* beta-quartz GeO2 (P6222): rVV10 calculated smallest valence-to-conduction band gap at the same k-point 2.708 eV [lab value: GeO2 (rutile, P42/mnm): band gap 4.68 eV]
* ordered W<sub>0.5</sub>Mo<sub>0.5</sub>Te<sub>2</sub>, two-dimensional crystal: DFT-PBEsol calculated smallest valence-to-conduction band gap at the same k-point 1.181 eV
* ordered Hf<sub>0.5</sub>Zr<sub>0.5</sub>O<sub>2</sub> (Pc), +2.25% (010) biaxial strain, out-of-plane dimension fixed: DFT (LDA) calculated smallest valence-to-conduction band gap at the same k-point 3.919 eV
* ordered GeHf<sub>0.5</sub>Ti<sub>0.5</sub>O<sub>3</sub> (Pmm2): RPBE calculated smallest valence-to-conduction band gap at the same k-point 2.114 eV
* ScGaInAlO<sub>6</sub> (Cm): DFT-PBEsol calculated smallest valence-to-conduction band gap at the same k-point 2.913 eV
* rhombohedral GeTe: GW (G0W0 from PBE) calculated smallest valence-to-conduction band gap at the same k-point 0.466 eV
* ordered WSe<sub>0.25</sub>Te<sub>1.75</sub> (P3m1): DFT-r2SCAN calculated smallest valence-to-conduction band gap at the same k-point 0.686 eV
* TiSiO<sub>4</sub> (Cmmm), +1.5% equibiaxial strain in (010): PBE0 calculated smallest valence-to-conduction band gap at the same k-point 3.420 eV
* In2GaAs3 (P3m1), on the lattice of In2GaP3: DFT-r2SCAN calculated smallest valence-to-conduction band gap at the same k-point 0.355 eV
* AgScNb2O7 (I-4m2), at 2.5 GPa: r2SCAN+rVV10 calculated smallest valence-to-conduction band gap at the same k-point 0.928 eV
* ordered Hf<sub>0.75</sub>Zr<sub>0.25</sub>O<sub>2</sub> (P-4m2), -1.2% equibiaxial strain in (001): PBE0@PBE calculated smallest valence-to-conduction band gap at the same k-point 7.194 eV
* ordered Al<sub>0.5</sub>Ga<sub>0.5</sub>N (P3m1): GW (G0W0 from PBE) calculated smallest valence-to-conduction band gap at the same k-point 4.062 eV